PBE gives orthorhombic TiHfY2C8 (Pmmm) (superlattice with 1/1 periodicity) a theoretical energy gap of 0.00 eV.
GW (G0W0 from PBE) gives trigonal AlBNP (P3m1) a theoretical energy gap of 2.23 eV.